Computed values

CoPt2Zn [P4mm] / BLYP / density of states within about 0.2 eV of the Fermi level 0.724 states/eV per atom / mean Fermi velocity 3.970 10⁵ m/s / spin polarisation near the Fermi level -45.40 % / largest spin moment on one atom 1.494 μB
Co2NiSi2 [R3m] / DFT (r2SCAN) / density of states within about 0.2 eV of the Fermi level 0.474 states/eV per atom / shear modulus (Hill average) 87.27 GPa / Young's modulus (Hill average) 231.7 GPa / elastic constant C11 438.1 GPa / elastic constant C12 196.2 GPa / elastic constant C13 117.7 GPa
TaMoCN [P3m1] / DFT-PBEsol / density of states within about 0.2 eV of the Fermi level 0.293 states/eV per atom
MgNbFe2 [Fm-3m] / hybrid DFT (HSE06) / density of states within about 0.2 eV of the Fermi level 0.283 states/eV per atom / spin polarisation near the Fermi level 15.56 % / largest spin moment on one atom 3.392 μB
ZrRuMnAl [F-43m], uniaxially strained by -1.6% along [001] / DFT (r2SCAN) / density of states within about 0.2 eV of the Fermi level 0.819 states/eV per atom / mean Fermi velocity 2.706 10⁵ m/s / spin polarisation near the Fermi level -36.13 % / largest spin moment on one atom 3.328 μB
ZnGeSe [P3m1] / DFT-PBEsol / density of states within about 0.2 eV of the Fermi level 0.326 states/eV per atom / mean Fermi velocity 8.334 10⁵ m/s / shear modulus (Hill average) 33.15 GPa / Young's modulus (Hill average) 85.33 GPa / elastic constant C11 107.6 GPa / elastic constant C12 31.10 GPa
Y3IrZn2 [P4/mmm] / hybrid DFT (HSE06) / density of states within about 0.2 eV of the Fermi level 0.438 states/eV per atom
L11 PtCu, uniaxially strained by -0.5% along [11-20] / DFT-PBEsol / density of states within about 0.2 eV of the Fermi level 0.426 states/eV per atom / mean Fermi velocity 7.428 10⁵ m/s / energy relative to the unstrained cell 0.291 meV/atom / uniaxial stress, positive in tension -1.401 GPa
cubic perovskite BaMoO3 / hybrid DFT (HSE06) / density of states within about 0.2 eV of the Fermi level 0.302 states/eV per atom / shear modulus (Hill average) 107.2 GPa / Young's modulus (Hill average) 273.4 GPa / elastic constant C11 370.8 GPa / elastic constant C12 118.0 GPa / elastic constant C44 96.05 GPa [experiment: shear modulus 94 GPa (cubic perovskite)]
FeIr4In3 [P4/mmm] / hybrid DFT (HSE06) / density of states within about 0.2 eV of the Fermi level 0.280 states/eV per atom / spin polarisation near the Fermi level -29.75 % / largest spin moment on one atom 3.764 μB
Ta2Si [I4/mcm], uniaxially strained by +0.8% along [110] / hybrid DFT (HSE06) / density of states within about 0.2 eV of the Fermi level 0.386 states/eV per atom
Ti4Si2CN [P-3m1] / MS1 / density of states within about 0.2 eV of the Fermi level 0.372 states/eV per atom
Co2NiSn [P4/mmm] / GAM / density of states within about 0.2 eV of the Fermi level 1.691 states/eV per atom / mean Fermi velocity 1.815 10⁵ m/s / spin polarisation near the Fermi level -71.63 % / largest spin moment on one atom 1.638 μB
VRuNiSi3 [Pmm2] / DFT (r2SCAN) / density of states within about 0.2 eV of the Fermi level 0.430 states/eV per atom
La4Ru3Cu [Pmm2] / DFT (r2SCAN) / density of states within about 0.2 eV of the Fermi level 0.496 states/eV per atom
UReB3 [P6_3/mmc], under uniaxial strain of +2.4% in the [11-20] direction, other dimensions fixed / hybrid DFT (HSE06) (remark: doubtful: the average over energy may be far from the value at the Fermi level itself, and can even change the other way) / density of states within about 0.2 eV of the Fermi level 0.286 states/eV per atom
ZrTiFe7 [Cm] / DFT-PBEsol / density of states within about 0.2 eV of the Fermi level 1.034 states/eV per atom / spin polarisation near the Fermi level 3.55 % / largest spin moment on one atom 2.050 μB
CuIn5 [P4/mmm] / DFT (LDA) (remark: doubtful) / density of states within about 0.2 eV of the Fermi level 0.431 states/eV per atom
CdHfPd2 [Fm-3m] / hybrid DFT (HSE06) / density of states within about 0.2 eV of the Fermi level 0.457 states/eV per atom / mean Fermi velocity 7.025 10⁵ m/s / shear modulus (Hill average) 41.50 GPa / Young's modulus (Hill average) 113.8 GPa / elastic constant C11 174.6 GPa / elastic constant C12 133.9 GPa
Mo4Ru5Al [P4/mmm] / DFT (r2SCAN) / density of states within about 0.2 eV of the Fermi level 0.921 states/eV per atom
Ta4Pd3Au [Pm], +1% biaxial strain parallel to (100), zero out-of-plane strain / hybrid DFT (HSE06) / density of states within about 0.2 eV of the Fermi level 0.512 states/eV per atom
TaAgCu [P4/nmm] / optB88-vdW / density of states within about 0.2 eV of the Fermi level 0.406 states/eV per atom
β-Cr2N [P-31m] / hybrid DFT (HSE06) / density of states within about 0.2 eV of the Fermi level 0.601 states/eV per atom
Ti2ZrSeTe5 [P3m1], cell parameters taken from Hf2ZrSeTe5 / vdW-DF3-opt2 / density of states within about 0.2 eV of the Fermi level 0.510 states/eV per atom
Sc3Cu4 [I4/mmm], +1.6% biaxial strain in the (001) plane / HISS / density of states within about 0.2 eV of the Fermi level 0.344 states/eV per atom / spin polarisation near the Fermi level 13.89 % / largest spin moment on one atom 0.290 μB
HfPdCoGa [F-43m] / PBEsol+SOC / density of states within about 0.2 eV of the Fermi level 0.756 states/eV per atom / largest spin moment on one atom 0.403 μB / largest orbital moment on one atom, in size 0.027 μB
Ce2IrGe [P2_1/m] / BEEF-vdW / density of states within about 0.2 eV of the Fermi level 2.201 states/eV per atom / spin polarisation near the Fermi level 52.61 % / largest spin moment on one atom 0.474 μB
VPd7 [Fm-3m] / HISS / density of states within about 0.2 eV of the Fermi level 0.456 states/eV per atom / spin polarisation near the Fermi level 52.40 % / largest spin moment on one atom 2.605 μB
HfPdGa [P-62m] / OFR2 (remark: doubtful) / density of states within about 0.2 eV of the Fermi level 0.329 states/eV per atom
VPtSe3Te [Cm], +1% biaxial strain in the (100) plane / rev-vdW-DF2 (remark: doubtful: the average over energy may be far from the value at the Fermi level itself, and can even change the other way) / density of states within about 0.2 eV of the Fermi level 0.477 states/eV per atom / spin polarisation near the Fermi level 50.70 %
SrCa3Rh2Ag2N2 [Fmmm] / HSE12s / density of states within about 0.2 eV of the Fermi level 0.352 states/eV per atom / shear modulus (Hill average) 39.89 GPa / Young's modulus (Hill average) 101.6 GPa / Poisson's ratio (Hill average) 0.273 / longitudinal speed of sound in a polycrystal 4.858 km/s / transverse speed of sound in a polycrystal 2.713 km/s
TaNb2WC4 [R3m] / hybrid DFT (HSE06) / density of states within about 0.2 eV of the Fermi level 0.287 states/eV per atom